Calculated properties

HgBe4S5 in I-4m2 was studied in PET-MAD-S 1.6+D3(BJ) (machine-learned potential), where its shear modulus (Hill average) equals 42.22 GPa, its Young's modulus (Hill average) equals 109.5 GPa, its elastic constant C11 equals 165.3 GPa, its elastic constant C12 equals 30.51 GPa, its elastic constant C13 equals 66.92 GPa and its elastic constant C33 equals 147.8 GPa. Within r²SCAN+SOC, tetragonal Rh2PdAuNi4Ge4 in I4mm (+1.6% biaxial strain in the (001) plane, other dimensions held) is found to have a density of states within about 0.4 eV of the Fermi level of 0.331 states/eV per atom, an energy relative to the unstrained cell of 8.114 meV/atom and a mean in-plane stress, positive in tension of 5.786 GPa. Within MACE-MPA-0 (machine-learned potential), monoclinic Tl2BaSn2Te4 in C2/m is found to have a volume of 38.2 Å³/atom. Within HISS+SOC, tetragonal Ag2ZnBr4 in I-4 is found to have a calculated band gap of 3.80 eV. Within r2SCAN, Cu3Au-type NbIr3 (+1% uniaxial strain along [110]) is found to have a calculated band gap of 0.00 eV. rhombohedral Mn2InSbO6 in R3 was studied in PET-OMat-S (machine-learned potential) (remark: not the ground state; without LO-TO splitting), where its highest zone-center phonon frequency equals 637 cm-1. tetragonal ordered Mg0.8Zn0.2O in I4/m was studied in PBEsol, where its static dielectric constant equals 12.5. Within HSE06, orthorhombic ordered NaVBr2.5Cl0.5 in Amm2 (remark: not the ground state; doubtful: two programs disagree under PBEsol) is found to have a net magnetic moment of 0.60 μB/atom. Within PBEsol, orthorhombic Ag2Zn in Fmmm is found to have a density of 9.932 g/cm³, a mean distance to the nearest neighbour of 2.704 Å, a lattice constant a of 4.113 Å, a lattice constant b of 4.137 Å, a lattice constant c of 11.05 Å and a mean distance from the Ag site to its 12 nearest neighbours of 2.836 Å. trigonal In2SnSTe2 in P3m1 was studied in SOGGA11, where its formation energy equals -0.37 eV/atom. Within PET-MAD-S 1.6 (machine-learned potential), Ag2CdGeTe4 in I-4 is found to have a shear modulus (Hill average) of 12.78 GPa, a Young's modulus (Hill average) of 34.86 GPa, an elastic constant C11 of 53.26 GPa, an elastic constant C12 of 38.15 GPa, an elastic constant C13 of 37.50 GPa and an elastic constant C33 of 50.48 GPa. Within PET-MAD-S 1.6 (machine-learned potential), orthorhombic Li3Sc3Ag3Al2Ga in Imm2 (-1% biaxial strain in the (001) plane) is found to have an energy relative to the unstrained cell of 0.853 meV/atom and a mean in-plane stress, positive in tension of -0.811 GPa.